First-principles data

Y2Se3 in Ia-3 | r²SCAN | E_form -2.20 eV atom⁻¹
Pb₄S₃Te in Cmmm | PET-MAD-S 1.6 (machine-learned potential) | E_form -0.62 eV atom⁻¹
In₃Pd₄ in I4/mmm | SOGGA11 | E_form -0.40 eV atom⁻¹
PbZrSe3 in Pm-3m | HSE06 | E_form -0.83 eV atom⁻¹
ScTa₅ in C2/m | MACE-MPA-0 (machine-learned potential) | E_form 0.12 eV atom⁻¹
Ag₂Cl₈Hg₂Pd in C2/m | r²SCAN (remark: doubtful: it includes the strain energy of another functional's geometry) | E_form -0.69 eV atom⁻¹
CoFe₄Pd₃ in P4/mmm | PET-OMat-S (machine-learned potential) | E_form -0.04 eV atom⁻¹
Ni₅Rh₇ in Pmm2 | SevenNet-l3i5 (machine-learned potential) | E_form 0.03 eV atom⁻¹
MgSbTe2I in C2/m | PBEsol+D3 (remark: doubtful: it includes the strain energy of another functional's geometry) | E_form -0.63 eV atom⁻¹
tungsten mononitride (WN) in P6₃mc | PET-OMAD-S (machine-learned potential) | E_form -0.24 eV atom⁻¹ [expt.: WN (δ, WC-type, P-6m2): formation enthalpy = -24.5 kJ/mol, or -0.127 eV/atom (298 K)]
Pt₇Rh in Fm-3m | GAM | E_form 0.01 eV atom⁻¹
cobalt digermanide (CoGe₂) in I4/mcm | r²SCAN | E_form 0.05 eV atom⁻¹